BaMgAl₂Si (space group #44) by SCAN+rVV10 (remark: doubtful: it includes the strain energy of another functional's geometry) → formation energy per atom -0.30 eV per atom
Cs₂AuP (space group #63) by PET-OMat-S+D3(BJ) (machine-learned potential) → formation energy per atom -0.46 eV per atom
RePtFe₂ (space group #12) by MS-PBEl (remark: not the ground state; doubtful: it includes the strain energy of another functional's geometry) → formation energy per atom 0.04 eV per atom
Ti2TaNbSe8 (space group Cm) by DFT-PBEsol → formation energy per atom -0.76 eV per atom